Simulation summary

formula & symmetry & functional & result \\
\hline
La2SbSe & Fd-3m, no. 227 & sX-LDA & electronic DOS in a window of about ±0.4 eV centered on the Fermi energy 0.372 states/eV per atom \\
Cd3SiO & Imma, no. 74 & DFT-PBEsol & electronic DOS in a window of about ±0.2 eV centered on the Fermi energy 0.200 states/eV per atom \\